At the PBE level, a neutral N vacancy (next to 1 Ge and 2 Si) in GeSi5N8 in I-4 (28-atom cell) shows an average outward displacement of the defect's nearest neighbors of -0.085 Å and a maximum change in position of a host atom of 0.345 Å.
According to PBE, a neutral Cu vacancy (2-fold site) in Cu4O3 in I41/amd (28-atom cell) has an average outward displacement of the defect's nearest neighbors of 0.150 Å and a maximum change in position of a host atom of 0.150 Å.
At the PBE+D3(BJ) level, the neutral Ti vacancy (VTi) in TiMoS4 in P-6m2, #187 (24-atom supercell) (remark: doubtful: the cell, or its vacuum, may be too small for this result) shows an average outward displacement of the defect's nearest neighbors of 0.178 Å and a maximum change in position of a host atom of 1.663 Å.
At the PBEsol level, a neutral Al-on-Cu antisite defect (AlCu) (site 2 of 3) in PtCu3Al8 in C222, #21 (36-atom supercell) shows an average outward displacement of the defect's nearest neighbors of 0.072 Å and a maximum change in position of a host atom of 0.108 Å.
According to PBEsol, the neutral P vacancy (VP) (site 1 of 4) in Ga3P2As in P1, #1 (24-atom supercell) has an average outward displacement of the defect's nearest neighbors of -0.163 Å and a maximum change in position of a host atom of 0.601 Å.
At the r²SCAN+D3(BJ) level, the neutral S vacancy (VS) (next to 1 Mo and 2 Re) in WMo2ReS8 in Pmm2, #25 (24-atom supercell) shows an average outward displacement of the defect's nearest neighbors of -0.041 Å and a maximum change in position of a host atom of 0.149 Å.
According to PBEsol, the neutral Zr vacancy (VZr) in MgPbZr2S6 in Pm, #6 (30-atom supercell) has an average outward displacement of the defect's nearest neighbors of -0.019 Å and a maximum change in position of a host atom of 1.827 Å.
According to rev-vdW-DF2, a neutral Sb-on-Ge antisite defect (SbGe) (site 2 of 2) in ScGe2SbTe5 in P3m1, #156 (36-atom supercell) has an average outward displacement of the defect's nearest neighbors of 0.078 Å and a maximum change in position of a host atom of 0.154 Å.
According to PBE, the neutral O vacancy (VO) in double perovskite Ba2NiMoO6 in Fm-3m, #225 (30-atom supercell) has an average outward displacement of the defect's nearest neighbors of 0.099 Å and a maximum change in position of a host atom of 0.268 Å.
At the PBEsol level, a neutral Si-on-Ge antisite defect (SiGe) in Mg2GeSiN4 in Pc, #7 (32-atom supercell) shows an average outward displacement of the defect's nearest neighbors of -0.099 Å and a maximum change in position of a host atom of 0.109 Å.
At the PBE level, a neutral Pt-on-Ti antisite defect (PtTi) in Cr3Si-type Ti3Pt (32-atom supercell) shows an average outward displacement of the defect's nearest neighbors of -0.002 Å and a maximum change in position of a host atom of 0.047 Å.
According to PBE, a neutral Si-on-Ge antisite defect (SiGe) (site 1 of 5) in ordered Ge0.625Si0.375 in P3m1, #156 (32-atom supercell) has an average outward displacement of the defect's nearest neighbors of -0.038 Å and a maximum change in position of a host atom of 0.047 Å.
At the PBE level, a neutral vanadium-on-In antisite defect in wolframite-type indium vanadate (24-atom supercell) shows an average outward displacement of the defect's nearest neighbors of -0.187 Å and a maximum change in position of a host atom of 0.332 Å.
At the PBEsol level, a neutral Ti-on-Al antisite in TiAlO3 in R3c (40-atom cell) shows an average outward displacement of the defect's nearest neighbors of 0.153 Å and a maximum change in position of a host atom of 0.175 Å.
According to rev-vdW-DF2, the neutral Se vacancy (VSe) (site 6 of 6) in WMoSe3Te in P3m1, #156 (36-atom supercell) has an average outward displacement of the defect's nearest neighbors of -0.081 Å and a maximum change in position of a host atom of 0.086 Å.
According to PBEsol, a neutral N-on-C antisite defect (NC) in Ti5CN4 in R-3m, #166 (40-atom supercell) has an average outward displacement of the defect's nearest neighbors of 0.003 Å and a maximum change in position of a host atom of 0.018 Å.
At the LDA level, a neutral Sc-on-Co antisite (6-fold site) in Sc4Co7Ge6 in Im-3m (34-atom cell) shows an average outward displacement of the defect's nearest neighbors of 0.126 Å and a maximum change in position of a host atom of 0.126 Å.
At the PBEsol level, a neutral Ga vacancy in InGa in Pm-3m (32-atom cell) shows an average outward displacement of the defect's nearest neighbors of -0.115 Å and a maximum change in position of a host atom of 0.115 Å.
At the PBE+D3(BJ) level, the neutral Se vacancy (VSe) (site 1 of 3) in ordered GaSe0.75S0.25 in P3m1, #156 (32-atom supercell) shows an average outward displacement of the defect's nearest neighbors of -0.216 Å and a maximum change in position of a host atom of 0.224 Å.
At the r2SCAN level, a neutral C-on-Si antisite defect (CSi) (site 2 of 2) in SnSi5C6 in P31m, #157 (36-atom supercell) shows an average outward displacement of the defect's nearest neighbors of -0.203 Å and a maximum change in position of a host atom of 0.210 Å.
At the PBEsol level, the neutral Al vacancy (VAl) (site 2 of 5) in ordered W0.5Mo0.5Al5 in P312, #149 (36-atom supercell) shows an average outward displacement of the defect's nearest neighbors of -0.037 Å and a maximum change in position of a host atom of 0.128 Å.
According to PBEsol, a neutral N-on-C antisite defect (NC) in Ti2CN in Pmmn, #59 (32-atom supercell) has an average outward displacement of the defect's nearest neighbors of 0.009 Å and a maximum change in position of a host atom of 0.018 Å.
According to PBE, the neutral Al vacancy (VAl) (site 2 of 2) in InAl2P3 in P3m1, #156 (24-atom supercell) has an average outward displacement of the defect's nearest neighbors of 0.064 Å and a maximum change in position of a host atom of 0.115 Å.
According to PBEsol, a neutral Cu vacancy in RuCuAl4 in I422 (24-atom cell) has an average outward displacement of the defect's nearest neighbors of -0.033 Å and a maximum change in position of a host atom of 0.064 Å.
At the r2SCAN level, the neutral Te vacancy (VTe) (next to 1 Mo and 2 Re) in MoReS2Te2 in Imm2, #44 (24-atom supercell) shows an average outward displacement of the defect's nearest neighbors of 0.062 Å and a maximum change in position of a host atom of 0.110 Å.
At the PBEsol level, the neutral B vacancy (VB) in MgBC in P-6m2, #187 (36-atom supercell) shows an average outward displacement of the defect's nearest neighbors of 0.192 Å and a maximum change in position of a host atom of 0.281 Å.
At the PBE level, a neutral Al-on-Sc antisite defect (AlSc) (site 1 of 2) in ordered Sc0.8Al0.2N in R-3m, #166 (40-atom supercell) shows an average outward displacement of the defect's nearest neighbors of -0.060 Å and a maximum change in position of a host atom of 0.060 Å.
At the PBE level, the neutral Sr vacancy (VSr) in Li2Sr2Mg2O5 in P-3m1, #164 (33-atom supercell) shows an average outward displacement of the defect's nearest neighbors of 0.158 Å and a maximum change in position of a host atom of 0.190 Å.
According to r2SCAN, a neutral Ge vacancy (next to 4 Ge) in Ge2Si3 in C2/m (30-atom cell) has an average outward displacement of the defect's nearest neighbors of -0.368 Å and a maximum change in position of a host atom of 0.392 Å.
At the PBE level, a neutral Ta-on-Si antisite defect (TaSi) (site 1 of 3) in TaSi3C4 in P3m1, #156 (32-atom supercell) shows an average outward displacement of the defect's nearest neighbors of 0.116 Å and a maximum change in position of a host atom of 0.125 Å.
At the PBEsol level, a neutral N vacancy in CuAu-ordered AlGaN2 in P-4m2 (32-atom cell) shows an average outward displacement of the defect's nearest neighbors of -0.044 Å and a maximum change in position of a host atom of 0.101 Å.
At the PBEsol level, the neutral Sn vacancy (VSn) in Mg2SnGeO6 in R3, #146 (40-atom supercell) shows an average outward displacement of the defect's nearest neighbors of 0.200 Å and a maximum change in position of a host atom of 0.392 Å.